First-principles data

Crystal  System  Method  Remark  Result
monoclinic gallium oxide  pair made of a nitrogen substitutional on oxygen and a vacancy on the oxygen sublattice, on the O site with 4 Ga neighbours at a mean 2.01 Å and the O site with 3 Ga neighbours at a mean 1.87 Å, net spin 1 μB at charge +2 and 0 μB at charge +1, in a metastable form at charge +1  DD-r2SCAN + one-dimensional multiphonon theory with HSE06 coupling  other routes probably dominate; such values missed their lab check badly, and real capture can be far faster  direct multiphonon capture cross-section at 300 K (electron capture at charge +2) 3.1e-18 cm²
3C-silicon carbide  chromium substitutional on silicon, net spin 1 μB at charge +1 and 2 μB at charge 0  HISS + one-dimensional multiphonon theory with HSE06 coupling  other routes probably dominate; such values missed their lab check badly, and real capture can be far faster  direct multiphonon capture cross-section at 300 K (hole capture at charge 0) 1.5e-22 cm²
silicon (Si)  pair made of substitutional carbon and iron at an interstitial site, net spin 3 μB at charge +1 and 2 μB at charge 0, in a metastable form at charge +1  HSE06 + one-dimensional multiphonon theory  the pair isn't bound at some charges; other routes probably dominate; such values missed their lab check badly, and real capture can be far faster  direct multiphonon capture cross-section at 300 K (electron capture at charge +1) 1.9e-16 cm²; direct multiphonon capture cross-section at 150 K (electron capture at charge +1) 4e-17 cm²; direct multiphonon capture cross-section at 450 K (electron capture at charge +1) 5.7e-16 cm²; direct multiphonon capture coefficient at 300 K (electron capture at charge +1) 3.9e-09 cm³/s; activation energy of the capture cross-section near 300 K (electron capture at charge +1) 0.07 eV
gallium nitride (GaN)  pair made of a lithium substitutional on gallium and a zinc substitutional on gallium, net spin 1 μB at charge 0 and 2 μB at charge -1, in a metastable form at charge -1  DD-r2SCAN + one-dimensional multiphonon theory with HSE06 coupling  from an extrapolated curve; such values missed their lab check badly, and real capture can be far faster  direct multiphonon capture cross-section at 300 K (electron capture at charge 0) 2.8e-14 cm²